{"compound": "amorphous SiO2 with 4.1 OH per 100 Å² of surface", "system": "tricarbonyl(1,3-cyclohexadiene)ruthenium adsorbed on a full inhibitor layer of bis(dimethylamino)dimethylsilane (bound by SiMe2(NMe2)2 + H* → SiC4H12N* + C2H7N; 2.1 per nm²), less one molecule per cell,, cell footprint 1.45 nm², gas pressure set to 10 Pa", "method": "transition-state theory on HSE06-D3(BJ)//r2SCAN+rVV10", "remark": "not checked against measurements; one patch of a glass that a learned potential made; the reference layer relaxed to a lower form; the slab has a lower form; with estimated vibrations", "log10(equilibrium coverage) of the molecularly adsorbed species at 250 °C, as a fraction of sites and with reactions neglected": -7.7}